First-principles data

InGaZnO4 [P2/m], Si on Ga's site next to a vacancy of In, Ga and Zn ordered in rows, charge -2, on the In site with 6 O at 2.15 to 2.21 Å, atom: O with 1 Zn at 1.89 Å and 2 In at 2.05 to 2.06 Å, 2.4 Å from the defect by PBEsol ΔSCF on r2SCAN geometries (remark: such values missed their lab check) → core-level O 1s binding-energy shift (relative to the same site in the perfect crystal) -1.46 eV, core-level O 1s binding-energy shift (relative to the mean over O's sites in the perfect crystal) -1.69 eV